When HfCo6P4 in P-6m2 is calculated with r²SCAN, the unscreened plasma frequency is 2.23 eV, the v_F,rms is 2.77 ×10⁵ m/s, the resistivity–mean free path product (ρλ) is 30.2 ×10⁻¹⁶ Ω m², the lowest free-carrier plasma energy is 2.02 eV, the maximum plasma frequency is 2.62 eV and the ρλ product along the best axis is 21.4 ×10⁻¹⁶ Ω m². We ran r²SCAN on Ba2RuO5 in P4/mmm and found that its unscreened plasma frequency is 0.48 eV, its v_F,rms is 1.20 ×10⁵ m/s, its resistivity–mean free path product (ρλ) is 274 ×10⁻¹⁶ Ω m², its lowest free-carrier plasma energy is 0.48 eV, its maximum plasma frequency is 0.49 eV and its ρλ product along the best axis is 257 ×10⁻¹⁶ Ω m². We ran r²SCAN on La2Pt3Ga in Fmmm and found that its unscreened plasma frequency is 2.88 eV, its v_F,rms is 3.61 ×10⁵ m/s, its resistivity–mean free path product (ρλ) is 23.0 ×10⁻¹⁶ Ω m², its lowest free-carrier plasma energy is 2.47 eV, its maximum plasma frequency is 3.15 eV and its ρλ product along the best axis is 20.9 ×10⁻¹⁶ Ω m². We ran r²SCAN on Ti3NbSn2C2 in P3m1 and found that its unscreened plasma frequency is 4.25 eV, its v_F,rms is 4.60 ×10⁵ m/s, its resistivity–mean free path product (ρλ) is 14.6 ×10⁻¹⁶ Ω m², its lowest free-carrier plasma energy is 2.70 eV, its maximum plasma frequency is 4.85 eV and its ρλ product along the best axis is 11.3 ×10⁻¹⁶ Ω m². When Ce2YNi2Si2 in R-3m is calculated with r²SCAN, the unscreened plasma frequency is 2.03 eV, the v_F,rms is 2.12 ×10⁵ m/s, the resistivity–mean free path product (ρλ) is 29.6 ×10⁻¹⁶ Ω m², the lowest free-carrier plasma energy is 1.92 eV, the maximum plasma frequency is 2.08 eV and the ρλ product along the best axis is 28.5 ×10⁻¹⁶ Ω m². We ran r²SCAN+rVV10 on Ba6Si2I3Cl in C2/m and found that its unscreened plasma frequency is 0.37 eV, its v_F,rms is 1.53 ×10⁵ m/s, its resistivity–mean free path product (ρλ) is 611 ×10⁻¹⁶ Ω m², its lowest free-carrier plasma energy is 0.08 eV, its maximum plasma frequency is 0.53 eV and its ρλ product along the best axis is 296 ×10⁻¹⁶ Ω m². We ran r²SCAN on NaPtTeO6 in P-31c and found that its unscreened plasma frequency is 0.92 eV, its v_F,rms is 0.97 ×10⁵ m/s, its resistivity–mean free path product (ρλ) is 59.9 ×10⁻¹⁶ Ω m², its lowest free-carrier plasma energy is 0.57 eV, its maximum plasma frequency is 1.05 eV and its ρλ product along the best axis is 48.0 ×10⁻¹⁶ Ω m². When V2CoGa in P4/mmm is calculated with r²SCAN, the unscreened plasma frequency is 3.95 eV, the v_F,rms is 2.99 ×10⁵ m/s, the resistivity–mean free path product (ρλ) is 10.6 ×10⁻¹⁶ Ω m², the lowest free-carrier plasma energy is 3.83 eV, the maximum plasma frequency is 4.01 eV and the ρλ product along the best axis is 9.81 ×10⁻¹⁶ Ω m². We ran r²SCAN on Y3ScZn8 in R3m and found that its unscreened plasma frequency is 3.60 eV, its v_F,rms is 4.00 ×10⁵ m/s, its resistivity–mean free path product (ρλ) is 16.4 ×10⁻¹⁶ Ω m², its lowest free-carrier plasma energy is 3.47 eV, its maximum plasma frequency is 3.66 eV and its ρλ product along the best axis is 15.5 ×10⁻¹⁶ Ω m². When Y4P2SeS in P2/m is calculated with r²SCAN, the unscreened plasma frequency is 4.58 eV, the v_F,rms is 7.51 ×10⁵ m/s, the resistivity–mean free path product (ρλ) is 18.4 ×10⁻¹⁶ Ω m², the lowest free-carrier plasma energy is 4.09 eV, the maximum plasma frequency is 4.91 eV and the ρλ product along the best axis is 16.3 ×10⁻¹⁶ Ω m². When C15 NbCo2 is calculated with r²SCAN, the unscreened plasma frequency is 3.32 eV, the v_F,rms is 2.89 ×10⁵ m/s, the resistivity–mean free path product (ρλ) is 14.0 ×10⁻¹⁶ Ω m² and the spin polarization P of the electric current is 20 %. We ran r²SCAN on NbIr3In2 in P4/mmm and found that its unscreened plasma frequency is 5.79 eV, its v_F,rms is 6.45 ×10⁵ m/s, its resistivity–mean free path product (ρλ) is 10.2 ×10⁻¹⁶ Ω m², its lowest free-carrier plasma energy is 5.65 eV, its maximum plasma frequency is 6.06 eV and its ρλ product along the best axis is 9.83 ×10⁻¹⁶ Ω m². We ran r²SCAN+rVV10 on Cs2Sn2Sb2Te in C2/m and found that its unscreened plasma frequency is 2.13 eV, its v_F,rms is 5.35 ×10⁵ m/s, its resistivity–mean free path product (ρλ) is 62.7 ×10⁻¹⁶ Ω m², its lowest free-carrier plasma energy is 0.73 eV, its maximum plasma frequency is 2.58 eV and its ρλ product along the best axis is 43.3 ×10⁻¹⁶ Ω m². We ran r²SCAN on Sr2MgAu3Ga4 in P-4m2 and found that its unscreened plasma frequency is 5.25 eV, its v_F,rms is 7.05 ×10⁵ m/s, its resistivity–mean free path product (ρλ) is 12.9 ×10⁻¹⁶ Ω m², its lowest free-carrier plasma energy is 4.30 eV, its maximum plasma frequency is 5.67 eV and its ρλ product along the best axis is 10.7 ×10⁻¹⁶ Ω m². We ran r²SCAN on Ca2PtGaO6 in P21/c and found that its unscreened plasma frequency is 1.70 eV, its v_F,rms is 1.75 ×10⁵ m/s, its resistivity–mean free path product (ρλ) is 31.7 ×10⁻¹⁶ Ω m², its lowest free-carrier plasma energy is 1.67 eV, its maximum plasma frequency is 1.75 eV and its ρλ product along the best axis is 29.1 ×10⁻¹⁶ Ω m². When Co5RuAl6 in Cmmm is calculated with r²SCAN, the unscreened plasma frequency is 3.76 eV, the v_F,rms is 5.60 ×10⁵ m/s, the resistivity–mean free path product (ρλ) is 20.9 ×10⁻¹⁶ Ω m², the lowest free-carrier plasma energy is 3.31 eV, the maximum plasma frequency is 4.15 eV and the ρλ product along the best axis is 17.3 ×10⁻¹⁶ Ω m². We ran r²SCAN on Ti2MoIn in P4/mmm and found that its unscreened plasma frequency is 3.73 eV, its v_F,rms is 3.75 ×10⁵ m/s, its resistivity–mean free path product (ρλ) is 14.6 ×10⁻¹⁶ Ω m², its lowest free-carrier plasma energy is 3.49 eV, its maximum plasma frequency is 3.85 eV and its ρλ product along the best axis is 14.3 ×10⁻¹⁶ Ω m². When Sr2MnInSe5 in Cmc21 is calculated with r²SCAN+rVV10, the unscreened plasma frequency is 1.24 eV, the v_F,rms is 2.41 ×10⁵ m/s, the resistivity–mean free path product (ρλ) is 91.3 ×10⁻¹⁶ Ω m², the lowest free-carrier plasma energy is 1.05 eV, the maximum plasma frequency is 1.34 eV and the ρλ product along the best axis is 82.4 ×10⁻¹⁶ Ω m². We ran r²SCAN on Li4Sc3US8 in R-3m and found that its unscreened plasma frequency is 0.85 eV, its v_F,rms is 2.40 ×10⁵ m/s, its resistivity–mean free path product (ρλ) is 171 ×10⁻¹⁶ Ω m², its lowest free-carrier plasma energy is 0.62 eV, its maximum plasma frequency is 0.94 eV and its ρλ product along the best axis is 141 ×10⁻¹⁶ Ω m². We ran r²SCAN on ZrRuGa in P-62m and found that its unscreened plasma frequency is 2.30 eV, its v_F,rms is 3.52 ×10⁵ m/s, its resistivity–mean free path product (ρλ) is 35.0 ×10⁻¹⁶ Ω m², its lowest free-carrier plasma energy is 1.77 eV, its maximum plasma frequency is 3.10 eV and its ρλ product along the best axis is 22.4 ×10⁻¹⁶ Ω m². When BaCu6P2 in P4/mmm is calculated with r²SCAN, the unscreened plasma frequency is 4.43 eV, the v_F,rms is 6.49 ×10⁵ m/s, the resistivity–mean free path product (ρλ) is 17.9 ×10⁻¹⁶ Ω m², the lowest free-carrier plasma energy is 3.65 eV, the maximum plasma frequency is 4.77 eV and the ρλ product along the best axis is 15.7 ×10⁻¹⁶ Ω m². We ran r²SCAN on Mo2Rh3Ir3 in Pm and found that its unscreened plasma frequency is 4.98 eV, its v_F,rms is 4.48 ×10⁵ m/s, its resistivity–mean free path product (ρλ) is 9.61 ×10⁻¹⁶ Ω m², its lowest free-carrier plasma energy is 4.78 eV, its maximum plasma frequency is 5.30 eV and its ρλ product along the best axis is 8.89 ×10⁻¹⁶ Ω m². We ran r²SCAN on Ti4AlBi2 in I4/mcm and found that its unscreened plasma frequency is 1.86 eV, its v_F,rms is 2.36 ×10⁵ m/s, its resistivity–mean free path product (ρλ) is 36.5 ×10⁻¹⁶ Ω m², its lowest free-carrier plasma energy is 1.50 eV, its maximum plasma frequency is 2.42 eV and its ρλ product along the best axis is 22.5 ×10⁻¹⁶ Ω m². We ran r²SCAN on Mg6Cu7 in R-3m and found that its unscreened plasma frequency is 6.19 eV, its v_F,rms is 7.75 ×10⁵ m/s, its resistivity–mean free path product (ρλ) is 10.8 ×10⁻¹⁶ Ω m², its lowest free-carrier plasma energy is 5.58 eV, its maximum plasma frequency is 6.47 eV and its ρλ product along the best axis is 9.88 ×10⁻¹⁶ Ω m².